DFT results

When an O atom (bonded to 2 Ga and 2 Zn; 2.99 Å from the defect) at interstitial H (charge -1; as a hydroxyl; nearest metals Ga at 2.2 Å, Ga at 2.3 Å, Ga at 2.6 Å, Zn at 2.7 Å and Ga at 2.8 Å) in amorphous InGaZnO4 cooled from the melt at 270 K/ps is calculated with r2SCAN (remark: such values missed their lab check; a learned potential made the glass; metals trap two of the electrons, and in HSE06 such forms are almost never as stable as charge +1; includes a lasting rearrangement of the glass), the ¹⁷O NMR quadrupolar coupling parameter C_Q is -3.47 MHz and the quadrupole asymmetry parameter η is 0.50.